Q: What does HSEsol, of the electrons alone, at long wavelengths give for Ba2SbCl (space group #166)?
A: The birefringence δ is 0.257 and the index of refraction (n) is 2.418.